{"formula": "BaYMg3AgSb4", "sg": "P2_1/m, no. 11", "case": "temperature: 300", "xc": "Boltzmann equation in PET-MAD, on a structure that the potential relaxed and DFT didn't", "κC/(κP + κC) at 300 K (phonon BTE, ML potential) [%]": 10.53, "MLIP-BTE ratio of four-phonon to total scattering for heat-conducting modes at T = 300 K [%]": 10.6, "Λ50 at 300 K (phonon BTE, MLIP) [nm]": 33.5, "lattice contribution to the a-axis thermal conductivity at 300 K (MLFF + BTE) [W/mK]": 1.25, "lattice thermal conductivity along the b axis at 300 K from the Boltzmann transport equation with a machine-learning potential [W/mK]": 1.68, "lattice thermal conductivity κL in the c direction at 300 K from the phonon BTE with a machine learning interatomic potential [W/mK]": 1.28}
{"formula": "Ba2BiO4", "sg": "I4/mmm, no. 139", "case": "temperature: 300", "xc": "self-consistent phonons (a learned potential corrected by r2SCAN, on DFT's structure as the potential relaxed it when warm)", "lowest static mode wavenumber in the superlattice at 300 K from SCPH using an r2SCAN-corrected machine-learned force field [cm^-1]": -83, "static ω of the softest cell-doubling phonon (T = 300 K, SCPH, r²SCAN-corrected ML potential) [cm^-1]": -83, "static SCPH frequency of the lowest zone-center optical mode at 300 K using an r2SCAN-corrected MLIP [cm^-1]": 66, "lattice anharmonicity σ for thermal plus zero-point displacements at 300 K by SCPH with an r2SCAN-corrected machine-learning force field": 0.41, "SCPH atomic volume at 300 K using an r2SCAN-corrected potential [Å^3/atom]": 18.62, "anharmonicity measure σ^A at 300 K without zero-point motion (SCPH, r2SCAN-corrected potential)": 0.40}